Simulation summary

Within DFT (LDA), ZrTi<sub>4</sub>Te<sub>4</sub> (I4/m) is found to have an E<sub>form</sub> of -0.78 eV per atom.
a crystal of BP with beryllium doping of 10^18.82 per cm³, thermally annealed at 700 °C following 1100 °C growth at anion share 0.3 under hydrogen at 10^−1 bar was studied in VASP (PBEsol), where its log10 of the free hole concentration p in cm⁻³ equals 18.62, its base-10 logarithm of the compensating charge per cubic centimeter equals 12.08, its log₁₀ of the solute saturation concentration in cm⁻³ equals 19.78 and its μ − μ<sub>sat</sub> equals -0.418 eV.
Within our DFT code (PBEsol), Si: silicon with 4 H added, structure 3cc107 is found to have an energy difference ΔE with respect to the starting configuration of -2.49 eV.
Within DFT-r2SCAN, Na<sub>3</sub>PtAu<sub>11</sub>Pb<sub>3</sub> (P3m1) is found to have a density of 13.66 g cm⁻³, an E<sub>compound</sub> − E<sub>competing</sub> phases of 71 meV atom⁻¹, a cohesive energy of 3.24 eV per atom and an electronic DOS g(E<sub>F</sub>) of 0.70 per eV per atom.
orthorhombic DyNi2Si (Pnma, orthorhombic) (spin-paired calculation) was studied in DFT-r2SCAN, where its atomic volume equals 14.9 Å^3/atom.
Within DFT-r2SCAN, Ni<sub>2</sub>Pa<sub>3</sub>B<sub>2</sub>N<sub>3</sub> (I4/mmm) is found to have an atomic volume of 12.4 Å^3/atom.
Within DFT-r2SCAN, Fe<sub>2</sub>AlSi<sub>3</sub> (P4/nmm) is found to have an E<sub>form</sub> of -0.23 eV per atom.
Within r2SCAN+rVV10, NaScZrTe<sub>4</sub> (R3m) is found to have an E<sub>form</sub> of -1.19 eV per atom.
NdNiC<sub>2</sub> (Amm2) was studied in DFT-r2SCAN, where its density equals 7.13 g cm⁻³ and its electronic DOS g(E<sub>F</sub>) equals 0.39 per eV per atom.
CsThRe<sub>4</sub>P<sub>4</sub> (P4/mmm) was studied in DFT-PBE, where its E<sub>form</sub> equals -0.48 eV per atom.
The (102) surface of VCr (P4/nmm) (no spin) was studied in DFT-PBE, where its work function Φ equals 4.74 eV.
Within r2SCAN+rVV10, SrSnO<sub>3</sub> (Imma) is found to have an E<sub>form</sub> of -2.56 eV per atom.
Within DFT-r2SCAN, Al<sub>4</sub>C<sub>3</sub> (Fd-3m) is found to have a weighted surface energy γ̄ (Wulff shape) of 2.25 J m⁻², an equilibrium morphology flatness of 1, an elongation of the Wulff shape of 1, a sphericity (Wulff construction) of 0.95 and a formation energy of a 5 nm nanoparticle of -0.009 eV per atom.
The (103) surface of ThPd2Ge2 (I4/mmm) was studied in RPBE, where its H adsorption energy (RPBE) equals 0.01 eV.
The (201) surface of LiAsF<sub>6</sub> (P4<sub>2</sub>/m) was studied in r2SCAN+rVV10, where its surface energy σ equals 0.31 J m⁻².
Rb<sub>4</sub>CuCl<sub>5</sub> (C2/m) was studied in r2SCAN+rVV10, where its E<sub>compound</sub> − E<sub>competing</sub> phases equals 62 meV atom⁻¹.